ωB97X-D3(BJ) predicts that the activated complex through which HCl oxidatively adds to Mo(C<sub>6</sub>H<sub>6</sub>)(CO)<sub>2</sub> in the gas phase to yield MoH(C<sub>6</sub>H<sub>6</sub>)Cl(CO)<sub>2</sub> (reaction path with spin multiplicity 1) has a r_Cl–H (breaking bond) of 1.49 Å, a Mayer bond index of the breaking Cl···H bond of 0.55, a d(Mo–Cl) of the forming bond of 2.57 Å, a Mayer bond order of the incipient Mo···Cl bond of 0.49, a d(Mo–H) of the forming bond of 1.86 Å and a Mayer bond order of the incipient Mo···H bond of 0.32.